monoclinic Na6ZnGe2 (space group C2/m, #12) by PET-OMAD-S (machine-learned potential) -> heat of formation -0.09 eV/atom
hexagonal TaCdSe2 (space group P-6m2, #187) by GGA-PBE -> heat of formation -0.58 eV/atom
Ge3Si3N8 (space group C2) by GGA-PBEsol -> heat of formation -0.62 eV/atom
orthorhombic MoGeSi (space group Pmc2_1, #26) by SCAN (remark: doubtful: it includes the strain energy of another functional's geometry) -> heat of formation -0.31 eV/atom
V2SiGe3 (space group Amm2) by PET-OMat-S (machine-learned potential) -> heat of formation -0.15 eV/atom
In2Ga2AlSb5 (space group Imm2) by PBE+D3(BJ) -> heat of formation -0.08 eV/atom
Sr3HfSnO7 (space group I4mm) by GGA-PBE (remark: doubtful: it includes the strain energy of another functional's geometry) -> heat of formation -2.75 eV/atom
rhombohedral La2Ag4InGa (space group R-3m, #166) by PET-MAD-S 1.6 (machine-learned potential) -> heat of formation -0.34 eV/atom